Simulation summary

Compound; Space group; System; Theory; Remark; Result
ordered CdSe0.25S0.75; #31; C interstitial (C_i); r2SCAN, against HSE06's band edges; -; "donor depth below E_c 0.40 eV; ionization energy of the deepest defect level, measured from the nearer band edge 0.63 eV"
Ca6Sn2O; Fm-3m; interstitial H; a hydrogen-like model (on r2SCAN's band mass); a hydrogen-like estimate; "donor depth below E_c 0.00 eV; ionization energy of the deepest defect level, measured from the nearer band edge 0.00 eV"
rhombohedral C60 polymer (carbon); -; substitutional Rh atom (Rh_C); r2SCAN+rVV10, against HSE06's band edges; -; "donor depth below E_c 0.65 eV; ionization energy of the deepest defect level, measured from the nearer band edge 0.65 eV; photon energy ħω_max at the maximum of the defect emission band 0.59 eV; classical energy barrier to non-radiative capture at the defect 1.20 eV"
Bi3Ga5O12; #230; Ni interstitial (Ni_i); r2SCAN, against HSE06's band edges; -; "donor depth below E_c 1.45 eV; ionization energy of the deepest defect level, measured from the nearer band edge 2.05 eV"
Wadsley–Roth Nb12WO33; -; Sn at the Nb position (Sn_Nb); r2SCAN, against HSE06's band edges; -; "donor depth below E_c 2.19 eV; acceptor transition level relative to the valence band maximum 1.25 eV; ionization energy of the deepest defect level, measured from the nearer band edge 1.25 eV; photon energy ħω_max at the maximum of the defect emission band 1.00 eV; classical energy barrier to non-radiative capture at the defect 0.19 eV"
bismuth orthoniobate (BiNbO4); #52; Ag interstitial (Ag_i); r2SCAN, against HSE06's band edges; -; "donor depth below E_c 1.04 eV; acceptor transition level relative to the valence band maximum 3.31 eV; ionization energy of the deepest defect level, measured from the nearer band edge 1.57 eV"
Bi3SbTe6; #11; C interstitial (C_i); r2SCAN+rVV10, against HSE06's band edges; -; "donor depth below E_c 0.41 eV; ionization energy of the deepest defect level, measured from the nearer band edge 0.44 eV"
Lu2Mo4O15; #14; As interstitial (As_i); r2SCAN, against HSE06's band edges; -; "donor depth below E_c 0.93 eV; acceptor transition level relative to the valence band maximum 4.03 eV; ionization energy of the deepest defect level, measured from the nearer band edge 2.21 eV"
realgar (As4S4); P21/c; interstitial P; r2SCAN+rVV10, against HSE06's band edges; -; "donor depth below E_c 2.20 eV; acceptor transition level relative to the valence band maximum 1.02 eV; ionization energy of the deepest defect level, measured from the nearer band edge 1.02 eV"
Si2ON2; Cmc21; interstitial Cu; r2SCAN, against HSE06's band edges; -; "donor depth below E_c 1.94 eV; acceptor transition level relative to the valence band maximum 4.67 eV; ionization energy of the deepest defect level, measured from the nearer band edge 1.94 eV"
Sr7W4O19; #12; vanadium at the W position; r2SCAN, against HSE06's band edges; -; "donor depth below E_c 2.73 eV; acceptor transition level relative to the valence band maximum 1.47 eV; ionization energy of the deepest defect level, measured from the nearer band edge 1.47 eV"
Ca2Bi2O5; P-1; interstitial N; r2SCAN, against HSE06's band edges; -; "donor depth below E_c 2.03 eV; acceptor transition level relative to the valence band maximum 2.17 eV; ionization energy of the deepest defect level, measured from the nearer band edge 1.71 eV"
AgGaTeS; #9; Bi at the Te position (Bi_Te); r2SCAN+rVV10, against HSE06's band edges; -; "donor depth below E_c 1.37 eV; acceptor transition level relative to the valence band maximum 1.01 eV; ionization energy of the deepest defect level, measured from the nearer band edge 0.62 eV; photon energy ħω_max at the maximum of the defect emission band 0.85 eV; classical energy barrier to non-radiative capture at the defect 1.19 eV"
moissanite-6H (carborundum); -; Rh at the Si position (Rh_Si); r2SCAN, against HSE06's band edges; -; "donor depth below E_c 1.08 eV; acceptor transition level relative to the valence band maximum 2.34 eV; ionization energy of the deepest defect level, measured from the nearer band edge 1.08 eV"
rhombohedral lanthanum aluminium oxide; #167; Cu interstitial (Cu_i); r2SCAN, against HSE06's band edges; -; "donor depth below E_c 0.16 eV; ionization energy of the deepest defect level, measured from the nearer band edge 2.34 eV"
magnesium metasilicate orthopyroxene; -; N at the O position (N_O); r2SCAN, against HSE06's band edges; -; "donor depth below E_c 6.00 eV; depth of the deepest nitrogen defect level 2.83 eV; acceptor transition level relative to the valence band maximum 2.83 eV"